Computed values

TiSi3O8 (space group Immm) by DFT (r2SCAN) → V/N 8 Å³ per atom
Ba2AlSiP(010) surface (space group P21/m), 17.3 Å thin film by DFT-PBEsol → EA 2.8 eV